crystal  symmetry  experiment  method  shear modulus [GPa]  modulus of elasticity in tension [GPa]  Poisson's ratio ν  crystal density [g/cm³]  bulk modulus [GPa]  elastic anisotropy (universal index)
Ba<sub>2</sub>LaInTe<sub>4</sub>  #10  -  r2SCAN+rVV10  18.4  46.7  0.27  5.48  33.8  2.3
YIrAl  #62  -  r²SCAN  40.7  111  0.36  8.93  129  0.74
SrCa<sub>2</sub>BiP  #123  -  r2SCAN+rVV10  28.4  68.4  0.20  4.06  38.5  0.99
CaRuIn<sub>4</sub>  #51  -  r²SCAN  21.1  57.2  0.36  7.15  65.5  6.2
BaCaPd<sub>4</sub>Sn<sub>2</sub>  #187  -  r²SCAN  26.1  67.3  0.29  7.40  47.6  1.3
Pd6ZnIn  P4/mmm  -  r²SCAN  28.5  80.7  0.42  11.1  166  6.1
Er<sub>4</sub>Ni<sub>2</sub>InGe<sub>4</sub>  #12  -  r²SCAN  63.6  157  0.24  9.38  99.9  0.24
Heusler ErPd2Sn  -  -  r²SCAN  29.0  80.7  0.39  11  124  0.15
PdPtAu<sub>2</sub>  #160  -  r²SCAN  44.2  123  0.39  17.8  189  1.0
YTa<sub>2</sub>N<sub>4</sub>  #63  -  r²SCAN  165  410  0.24  10.3  267  0.13
Ag<sub>3</sub>ZnSn  #11  -  r²SCAN  24.7  67.3  0.36  9.00  82.0  0.47
MnRhPt<sub>6</sub>  #123  -  r²SCAN  83.8  226  0.35  18.4  244  0.24
C2H4O2N2  P21/c  -  r2SCAN+rVV10  12.6  32.1  0.27  1.71  18.9  5.1
C<sub>18</sub>H<sub>24</sub>CdN<sub>10</sub>O<sub>6</sub>  #2  -  r2SCAN+rVV10  7.8  20.5  0.32  1.81  16.3  1.5
CdIn<sub>2</sub>Cl<sub>4</sub>  #55  -  r2SCAN+rVV10  10.4  26.3  0.27  4.16  19.1  0.09
FeAl2  Fd-3m  -  r²SCAN  66.5  167  0.26  4.46  115  0.30
Sr<sub>2</sub>Rh<sub>3</sub>O<sub>8</sub>  #12  -  r²SCAN  42.0  114  0.35  5.72  124  1.2
YRhIn<sub>2</sub>  #63  -  r²SCAN  31.2  84.5  0.35  8.08  96.0  2.1
Cu<sub>3</sub>As  #220  density 8 g/cm³ (cubic)  r²SCAN  42.0  112  0.33  8.04  113  0.17
ScRhIrIn  #216  -  r²SCAN  82.0  213  0.30  11.5  179  0.37
K<sub>2</sub>ZnSb(SH)S<sub>3</sub>  #2  -  r²SCAN  12.5  31.5  0.26  2.94  21.7  0.56
Ti<sub>4</sub>SnBiN<sub>2</sub>  #187  -  r²SCAN  68.4  177  0.29  7.57  139  0.12
Sc<sub>3</sub>CoSi<sub>3</sub>  #12  -  r²SCAN  82.7  201  0.21  3.97  117  0.08
YPt2GeSi  P4/nmm  -  r²SCAN  32.9  92.0  0.40  10.8  152  1.6